Computed values

| Compound | Case | Functional | Remark | Force pulling the Br atom back toward the surface at 14.8 fs [eV/Å] | Force pulling the Br atom back toward the surface at 29.8 fs [eV/Å] | Force pulling the Br atom back toward the surface at 44.8 fs [eV/Å] | Force pulling the Br atom back toward the surface at 61.3 fs [eV/Å] | Force pulling the Br atom back toward the surface at 79.3 fs [eV/Å] | Force pulling the Br atom back toward the surface at 98.8 fs [eV/Å] |
|---|---|---|---|---|---|---|---|---|---|
| initially bare amorphous HfO2, then modified (added HBr: 7.5 per nm²) | recoil ejection of Br from the surface, kick along the outward normal to the Br atom, which has no covalent bonds to the surface and lies 2.23 Å below the highest atom, 1.19 nm² cell at 0 K, one trajectory after a recoil of 5.44 eV | r2SCAN molecular dynamics | a learned potential made the glass | 1.02 | 1.17 | 1.17 | 1.06 | 0.87 | 0.72 |